r2SCAN+rVV10//rev-vdW-DF2 predicts that the reaction Ir(EtCp)(chd)* + O* → Ir(cyclo[C(CH2CH2)CHCHCHCH])(chd)* + OH* on Ir(100) (chd: 1,3-cyclohexadiene) (remark: the same calculation in rev-vdW-DF2 missed its lab check; an adsorbed state has a lower form, perhaps behind a barrier) has an activation energy relative to the separately adsorbed reactants of 1.00 eV.
HSE06-D3(BJ)//r2SCAN+rVV10 gives the etch step (*Ge)2(*GeH)Ge(CH3) + HF(g) → (*Ge)2GeF(CH3) + *GeH2 (HF breaking the Ge-Ge dimer bond) on Ge(100)-(2×1), with one H on each dimer atom (1.28 nm² cell) (remark: r2SCAN+rVV10 missed its lab check on barriers) an activation barrier relative to the adsorbed reactants of 1.48 eV, an ETS (relative to separated reactants) of 1.31 eV and a reverse activation barrier of 1.56 eV.
ωB97M-V/SMD//B3LYP-D4 predicts that the first transition state in the aqueous cleavage of the Si-N bond of Si(NHSiH3)(NH2)2-NH2 (a cluster model of silicon nitride) by F⁻ with NH4⁺ (3 further explicit waters, etchant at 1 mol/L, its parts already together, associative path; at this point: Si-F forms) has a WBI(Si–N_leaving) of 0.51, an IAO-derived charge of the silicon center of 1.75 e, a partial charge on the leaving nitrogen from intrinsic atomic orbital analysis of -0.79 e and a Wiberg index for the partially formed Si-F bond of 0.15.
PBEsol on rescaled r2SCAN geometries gives Mn on one Al site paired with F displaced from the center of a second, vacant Al site in Al in No. 225 (supercell with 108 lattice sites) (remark: the same calculation in r2SCAN missed its lab check on indium's pairs in Cu and Ag; may include binding to the vacancy beside F; may not be converged with the k-mesh) an E_bind for the most energetically favourable geometry found (positive if bound) of 0.085 eV.
HISS gives N_O near the SiO2/Al0.25Ga0.75N polar-face interfaces (2.2 Å into a-SiO2 from interface 1, where SiO2 meets the metal-polar (0001) face of Al0.25Ga0.75N, site with 2 bonds to Si) (remark: one site in one model; includes a wider rearrangement of the stack; the same calculation in HSE06 missed its lab check) a spacing of the (q/q−1) and (q+1/q) charge transition levels, U_eff = ε(q/q−1) − ε(q+1/q), at q = +1 of 0.41 eV, a spacing of the (q/q−1) and (q+1/q) charge transition levels, U_eff = ε(q/q−1) − ε(q+1/q), at q = 0 of 0.39 eV and a spacing of the (q/q−1) and (q+1/q) charge transition levels, U_eff = ε(q/q−1) − ε(q+1/q), at q = -1 of 3.56 eV.
PBE0-D3(BJ)/SMD//B3LYP-D4 gives the aqueous cleavage of the B-O bond of [BF3-OSiH3]⁻ (a cluster model of borosilicate glass) by water (helped by H3PO4) (3 more H2O in the explicit shell, etchant at 1 mol/L, alternative route, not the lowest found, dissociative (bond breaks first)) (remark: this method missed its lab check; rough, as a constrained structure stands in for a saddle) an activation free energy at 25 °C (largest rise from the reactants or any earlier minimum) of 130.4 kJ/mol.
hybrid DFT (HSE06) predicts that a P–Ti defect pair (P_Si–Ti_Si) in β-Si3N4 (charge 0, spin 1/2, about C1 symmetry, nucleus: Ti with 4 N at 1.91 to 1.98 Å, part of the defect and with the most spin) (remark: not checked against measurements) has a ⁴⁷Ti QCC of 34.6 MHz and an EFG asymmetry parameter η of 0.55.
optB86b-vdW on r2SCAN geometries gives Zn hopping between interstitial positions in N1 Nb1 in No. 187 (remark: not checked against measurements) a migration energy in the (001) plane of 3.15 eV, an Em (3D), upper bound of 4.01 eV and a highest saddle-point energy along the Zn diffusion path relative to bulk Zn of 11.41 eV.
DD-RSH-CAM gives B-site Re (Re_B) in Al7 B1 N8 in No. 8 (ordered phase of the alloy) a full width at half maximum of the emission band at room temperature for electron capture at charge +2 of 0.65 eV.
r2SCAN on HSE06 geometries predicts that In-site Co (Co_In) in c-In2O3 (charge -1, spin 3/2, on the In site with 6 O at a mean 2.19 Å, about C2 symmetry, nucleus: O with 1 Co at 2.09 Å and 3 In at 2.16 to 2.19 Å, 2.09 Å from the atom with the most spin, mean of 2 alike) (remark: in a test radical the isotropic part was over 25% off the all-electron value) has a ¹⁷O A_iso of -14.8 MHz and an A_dip(¹⁷O) (A∥ = A_iso + 2A_dip) of -2.31 MHz.
DFT (r2SCAN) predicts that a Ge vacancy (V_Ge) in α-quartz GeO2 (μ_tot(q = -3) = 1 μB, μ_tot(q = -4) = 0 μB) (remark: one charge is never the lowest (negative U); an unsure charge correction) has a generalised configuration coordinate offset ΔQ between the -3 and -4 charge states of 9.74 amu^½ Å and a maximum displacement of any atom between the q = -3 and q = -4 geometries of 0.76 Å.
RPBE//r2SCAN+rVV10 gives the reaction Cu* + 2 Cl* + SMe2(g) → Cu vacancy + CuCl2(SMe2)(g) at a top Cu atom (originally bonded to 4 Cl) on CuCl2(001) (1.67 nm² cell) (remark: not checked against measurements; a lower magnetic state may exist; its electronic state is in doubt) an energy change of the overall reaction per etched atom of 0.42 eV.